Computed values

Calculations on HgZr$_{2}$Mg$_{2}$ [I4/mmm] with GGA-PBEsol yield a lowest zone-centre optic mode frequency (negative when imaginary) of 90.46 cm^-1.
Calculations on Pt$_{3}$Hf$_{2}$ [I4/mmm] with PET-OMat-S (machine-learned potential) yield a lowest zone-centre optic mode frequency (negative when imaginary) of 68.91 cm^-1.
Calculations on Sr$_{2}$OI$_{2}$ [Ibam] (+1% biaxial strain parallel to (100)) with r²SCAN+D4 yield a lowest zone-centre optic mode frequency (negative when imaginary) of 47.54 cm^-1, a relative permittivity ε$_{r}$ (electronic contribution, averaged over directions) of 3.683 and a directionally averaged long-wavelength refractive index of 1.919.
Calculations on HfSnGe2O8 [Imm2] with GGA-PBEsol yield a lowest zone-centre optic mode frequency (negative when imaginary) of 52.55 cm^-1, a relative permittivity ε$_{r}$ (electronic contribution, averaged over directions) of 4.743 and a directionally averaged long-wavelength refractive index of 2.178.